Computed values

We ran r2SCAN+rVV10 on amorphous C95B5 at 3.193 g/cm³ (remark: a learned potential made the glass) and found that its E-modulus is 795 GPa, its mean coordination is 3.83, its average distance between bonded atoms is 1.545 Å, its ΔE_form is 0.543 eV/atom and its pressure (−Tr(σ)/3) is 5.6 GPa.